When Be1 Cd3 S2 Se2 (R3m, #160) is calculated with PBEsol, the average volume per atom is 23.5 Å^3/atom. When ordered PbS0.8Se0.2 (R-3m, #166) is calculated with vdW-DF-cx, the theoretical minimum direct band gap is 0.267 eV. We ran revM11 on ordered Cd0.5Hg0.5S0.25Te0.75 (P3m1, #156) and found that its theoretical minimum direct band gap is 3.957 eV. We ran r2SCAN+rVV10 on TaTiMn (Imma) and found that its density of states N(E) averaged over approximately EF ± 0.2 eV is 0.640 states/eV per atom. When Ge4 Pb3 Sn5 (P3m1, #156) is calculated with PBEsol, the density of states N(E) averaged over approximately EF ± 0.4 eV is 0.215 states/eV per atom, the Voigt–Reuss–Hill shear modulus is 20.57 GPa, the E_Hill is 53.24 GPa, the single-crystal elastic constant C11 is 70.95 GPa, the single-crystal elastic constant C12 is 29.09 GPa and the single-crystal elastic constant C13 is 26.11 GPa. When Pb6SSe3Te2 (C2/m) is calculated with PET-OMAD-S (machine-learned potential), the lowest zone-centre optic mode frequency (negative when imaginary) is -25.60 1/cm. We ran DD-r2SCANH on Br2 Ga1 I1 (P-1, #2) (external pressure of 4 GPa) and found that its theoretical energy band gap is 4.17 eV. When Al1 Mg1 Ni2 (P4/mmm, #123) is calculated with BEEF-vdW, the enthalpy of formation is -0.42 eV atom⁻¹. When C2 Nb2 Ti1 (Immm, #71) is calculated with PET-MAD-S 1.6 (machine-learned potential), the average volume per atom is 12.8 Å^3/atom. We ran PBEsol on Ca1 Mg7 Se8 (F-43m, #216) and found that its Voigt–Reuss–Hill shear modulus is 11.84 GPa, its E_Hill is 32.69 GPa, its single-crystal elastic constant C11 is 54.64 GPa, its single-crystal elastic constant C12 is 41.09 GPa, its single-crystal elastic constant C44 is 17.20 GPa and its highest Gamma-point phonon wavenumber of the calculated cell is 303.2 1/cm. We ran PBEsol on Cs2RbRhF6 (R-3) (+2.25% shear strain between [11-20] and [0001]) and found that its E(ε) − E(0) is 0.643 meV atom⁻¹ and its shear stress σs is 0.487 GPa. We ran r2SCAN on MgSnTe2 (R-3m) and found that its enthalpy of formation is -0.60 eV atom⁻¹. When Cl6 Cs2 Pb1 Zn1 (Fm-3m, #225) is calculated with r2SCAN50, the theoretical minimum direct band gap is 7.027 eV. When Ge1 Mg1 O2 (P6_3mc, #186) is calculated with r2SCAN+rVV10, the directionally averaged hole effective mass (harmonic mean) is 1.099 m_e. We ran HSE06 on ordered YTa0.5Nb0.5Se4 (C2, #5) and found that its average volume per atom is 24.7 Å^3/atom. We ran PBEsol on ZnTiPt6 (P4/mmm) and found that its electrical resistivity at 300 K is 18.2 micro-ohm cm. We ran PBEsol on ordered Cs0.75Rb1.25Te (Pm, #6) and found that its lowest zone-centre optic mode frequency (negative when imaginary) is 16.50 1/cm. We ran PBEsol on Ba1 In3 Mg1 (I-4m2, #119) and found that its average volume per atom is 28.5 Å^3/atom. When ordered Sn0.125Si0.875 (Pmm2, #25) is calculated with GFN1-xTB (tight binding), the theoretical energy band gap is 0.00 eV. We ran WC on ordered Ta0.75Nb0.25NO (P1, #1) and found that its average volume per atom is 10.6 Å^3/atom. We ran TPSSh on Pb1 S1 Se1 Zn1 (P6_3mc, #186) and found that its theoretical minimum direct band gap is 1.994 eV. When Ba1 Cd1 O1 Se1 (P6_3mc, #186) is calculated with r2SCAN, the average volume per atom is 25.5 Å^3/atom. We ran r2SCAN on Be1 Pb1 S2 (Pmc2_1, #26) and found that its theoretical minimum direct band gap is 1.831 eV. When SnGeO4 (I-4m2) is calculated with PBEsol, the enthalpy of formation is -1.62 eV atom⁻¹. We ran r2SCAN+rVV10 on Al2 N7 Sc5 (R-3m, #166) (under biaxial strain of +1% in the (0001) plane) and found that its theoretical minimum direct band gap is 1.761 eV. We ran WC on B1 V2 (I4/mcm, #140) and found that its theoretical energy band gap is 0.00 eV. When Ga4P2AsSb (Pmm2) is calculated with HISS, the Voigt–Reuss–Hill shear modulus is 53.35 GPa, the E_Hill is 131.1 GPa, the Poisson's ratio (Voigt–Reuss–Hill average) is 0.229, the empirical Vickers hardness estimate is 8.056 GPa, the polycrystalline longitudinal sound velocity is 5.531 km/s and the speed of sound (shear waves, polycrystal) is 3.280 km/s. When Rh1 Ti1 Zr1 (P4/nmm, #129) is calculated with HSE03, the density of states N(E) averaged over approximately EF ± 0.2 eV is 0.425 states/eV per atom. We ran M08-SO on Al1 As1 In3 N2 P1 (P1, #1) (-2% [001] uniaxial strain) and found that its theoretical energy band gap is 2.86 eV. When Zn4VPN6 (Cm) is calculated with WC, the theoretical minimum direct band gap is 1.536 eV. When CaZr2TeO8 (Cmmm) (+1.5% biaxial strain in the (001) plane) is calculated with HSEsol, the average volume per atom is 12.7 Å^3/atom. When ordered BeS0.8Te0.2 (I-4m2, #119) is calculated with PBEsol, the elastic-constant Debye temperature TD is 564.4 K.